First-principles data

* VCrSe4 [P2/m]: rVV10 (remark: doubtful: the cells may be in different spin or electronic states, so their differences needn't come from the stated change) highest Γ-point phonon frequency of the simulation cell 281.4 cm^-1, max. atomic spin moment m$_{s}$ 2.369 μB
* TaMoCN [P$\bar{3}$m1]: GGA-PBEsol (remark: without LO-TO splitting) highest-frequency Γ mode without LO–TO splitting 691 cm^-1
* Ru$_{3}$GeSi$_{2}$ [P4/mmm]: GGA-PBEsol lowest Γ-point phonon frequency excluding acoustic modes (imaginary reported as negative) 92.64 cm^-1, phonon resistivity ρ$_{ph}$ perpendicular to c at T = 300 K 4.766 μΩ-cm, c-axis resistivity due to electron-phonon scattering at 300 K 5.313 μΩ-cm, electron-phonon coupling parameter 0.169, electron mean free path (EMFP) at 300 K 34.96 nm
* Si$_{3}$C$_{2}$ [Cm]: GFN1-xTB (tight binding) atomic volume 12.9 Å³/atom
* C54 TiSi$_{2}$: TM mean density of states in a window of roughly ±0.2 eV centred on E$_{F}$ 0.361 states/eV per atom
* In$_{3}$Al$_{2}$P$_{3}$As$_{2}$ [R3m]: GGA-PBEsol m$_{h}$* (harmonic average over directions) 0.168 m0
* Cu$_{3}$In$_{3}$SiSe$_{8}$ [P$\bar{4}$]: GGA-PBEsol formation energy -0.40 eV per atom
* Fe$_{6}$Co$_{4}$NiPd [C2/m]: PET-OMat-S (machine-learned potential) formation energy 0.02 eV per atom